Simulation summary

crystal & space group & system & observed & method & remark & result \\
\hline
EuGe2-type BaSi$_2$ & - & -0.8% [11-20] uniaxial strain & unstrained BaSi2 (Pnma): band gap 1.3 eV & LDA & - & calculated band gap 0.00 eV \\
Ti6RuTe2 & P-62m & - & - & PET-OMat-S (machine-learned potential) & without LO-TO splitting & highest zone-center phonon frequency 288 cm-1 \\
SrTaNO$_2$ & Ima2, #46 & - & - & mTASK & - & hole mass (harmonic mean over directions) 0.519 m_e \\
Sc$_2$Ru$_3$Pt & R-3m, #166 & - & - & r2SCAN & - & volume 16.4 Å³/atom \\
SrCu$_2$O$_2$ & I4$_1$/amd, #141 & +0.8% [110] uniaxial strain & - & r2SCAN & - & static dielectric constant 13.8 \\
Ti$_3$Mo & Cmcm, #63 & - & - & BEEF-vdW & - & calculated band gap 0.00 eV \\
TiCu2 & Cmcm & - & - & r2SCAN & - & density 7.414 g/cm³; mean distance to the nearest neighbour 2.561 Å; lattice constant a 7.916 Å; lattice constant b 4.524 Å; lattice constant c 4.377 Å; shortest distance from Cu to another atom 2.560 Å \\
GePb$_5$C$_2$ & R3m, #160 & - & - & HSE06 & - & density of states within about 0.2 eV of the Fermi level 0.245 states/eV per atom \\